{"compound": "Sn2LaCa", "space_group": "Pmmn, orthorhombic", "method": "r²SCAN", "volume [Å³/atom]": 31.4}
{"compound": "GaZnPS", "space_group": "Pmm2, orthorhombic", "method": "HSE06 with spin-orbit coupling where it matters, at 300 K", "density-of-states mass of the holes in HSE06 [mₑ]": 0.96}